Computed values

Formula	Symmetry	Case	Method	Result
Sc3BiSe4Te2	Cm, no. 8	-	r2SCAN+rVV10	mean distance from the Sc site to its 6 nearest neighbours 2.788 Å
GdGa3O6	R3, no. 146	+1.2% [0001] uniaxial strain	PBEsol+SOC	largest spin moment on one atom 6.736 μB; largest orbital moment on one atom, in size 0.018 μB
β-lutetium pyrosilicate	-	-3% (100) biaxial strain	r2SCAN	static dielectric constant 8.6
tin sesquiselenide (Sn2Se3)	R-3m, no. 166	-	LDA	elastic constant C33 51.85 GPa; elastic constant C44 10.10 GPa; Poisson's ratio (Hill average) 0.352
Cd4SSe2Te	Pmm2, no. 25	-	r2SCAN	lowest optical phonon at the zone centre (negative if imaginary) 32.59 cm⁻¹
CaSc2ZrO6	R3, no. 146	shear strain of +2.4% between the [11-20] and [0001] directions	r2SCAN	static dielectric constant 17.6
ordered Sn0.5Ge0.5	R-3m, no. 166	external pressure of 2 GPa	LDA	density of states within about 0.2 eV of the Fermi level 0.172 states/eV per atom; mean Fermi velocity 5.165 10⁵ m/s
HfTaSi2C4	P3m1, no. 156	-	LDA	density of states within about 0.2 eV of the Fermi level 0.266 states/eV per atom
TaNiCu2	P4/mmm	-	HISS	density of states within about 0.2 eV of the Fermi level 0.479 states/eV per atom; mean Fermi velocity 4.787 10⁵ m/s
BaHfSb2	C2/m, no. 12	-	PBEsol	volume 30.9 Å³ per atom
Sc3Pd2Ga	P4/mmm	-	PBEsol	volume 17.7 Å³ per atom
IrPtCuAl	F-43m, no. 216	-	PBEsol	elastic Debye temperature 332.5 K